Simulation summary

With r²SCAN+rVV10, we obtain for Ca2SnBi2 [#194] a DOS at EF with SOC of 0.14 per eV per atom. With r²SCAN+rVV10, we obtain for C2H6ClNO4S2 [#14] a density of states effective mass for electrons of 3.5 m_0, an effective conduction band density of states (300 K) of 1.6e+20 cm⁻³, a ΔE to next CB of 0.00 eV, a hole mass of 30 m_0, a hole density-of-states effective mass of 19 m_0 and a valence band effective density of states Nv at 300 K of 2e+21 cm⁻³. With r2SCAN, we obtain for Li3MnPtO6 [#5] a cohesive energy including spin-orbit coupling of 4.40 eV atom⁻¹. With r²SCAN+rVV10 shifted to the HSE06 gap, we obtain for Na3NpSb2Se6 [C2/m] a calculated onset–gap separation (E_onset − E_gap) of 0.34 eV, a lowest photon energy with direct absorption coefficient α_dir ≥ 10 μm⁻¹ of 3.02 eV, a linear absorption coefficient (direct transitions, 589 nm) of 0.12 per μm and an ideal solar conversion efficiency of a 0.5 micron thick PV cell without phonon-assisted absorption of 14.7 %.